First-principles data

| compound | system | functional | remark | singlet TS entropy relative to isolated reactants (T = 298 K, p = 1 bar) [J/(mol K)] | ZPE(TS) − ΣZPE(isolated reactants) for the singlet path [kJ/mol] |
|---|---|---|---|---|---|
| gas-phase reaction HN(CH3)2 + cyclo[NHSiH2NHSiH2] → CH3N(CH3)SiH2NHSiH2NH2 | second reactant: a molecular model of a silazane ring of two Si; surface modeled: silicon nitride | ωB97X-D3(BJ) | a structure keeps a stray imaginary mode | -169.1 | -1.1 |